orthorhombic VNbSe4 in Cmmm, ε_biax = +1% in the (001) plane / MS2 / average DOS within approximately ±0.2 eV of the Fermi level 0.541 states/eV per atom / spin polarization near EF 38.68 % / maximum atom-resolved spin moment 1.449 Bohr magnetons
tetragonal TiCo2Ni in P4/mmm / DFT-PBEsol / average DOS within approximately ±0.2 eV of the Fermi level 0.952 states/eV per atom / average vF 2.395 10⁵ m/s / spin polarization near EF -49.03 % / maximum atom-resolved spin moment 0.844 Bohr magnetons
tetragonal TaSiAs in P4/nmm / DFT (LDA) / average DOS within approximately ±0.2 eV of the Fermi level 0.234 states/eV per atom
GeBiInTe4 in I-4m2 / DFT-PBEsol / average DOS within approximately ±0.2 eV of the Fermi level 0.373 states/eV per atom
trigonal HfCrTiN3 in P3m1 / SCAN (remark: not the ground state) / average DOS within approximately ±0.2 eV of the Fermi level 0.310 states/eV per atom / spin polarization near EF -11.68 % / maximum atom-resolved spin moment 2.326 Bohr magnetons
rhombohedral AuAlI4 in R-3m / PBE+D3 / average DOS within approximately ±0.2 eV of the Fermi level 0.977 states/eV per atom
MnIrGa2 in P4/mmm / optB88-vdW / average DOS within approximately ±0.2 eV of the Fermi level 0.389 states/eV per atom / average vF 5.650 10⁵ m/s / spin polarization near EF -13.79 % / maximum atom-resolved spin moment 2.347 Bohr magnetons
tetragonal Li2AlPTe in P4/mmm / DFT-PBEsol / average DOS within approximately ±0.2 eV of the Fermi level 0.186 states/eV per atom
monoclinic Ag4PdCuSn2 in Pm, ε_biax = +1.5% in the (001) plane / vdW-DF-C09 / average DOS within approximately ±0.2 eV of the Fermi level 0.297 states/eV per atom
monoclinic PtNi3Si4 in Pm / DFT-PBE / average DOS within approximately ±0.2 eV of the Fermi level 0.310 states/eV per atom
Ta3V in P2/m / DFT (LDA) / average DOS within approximately ±0.2 eV of the Fermi level 1.463 states/eV per atom
hexagonal Ti2NBr in P-6m2, ε_biax = -1% in the (0001) plane / DFT-PBE / average DOS within approximately ±0.2 eV of the Fermi level 0.635 states/eV per atom / average vF 2.822 10⁵ m/s / strain energy 2.945 meV/atom / average of the two in-plane principal stresses (tension taken as positive) -3.447 GPa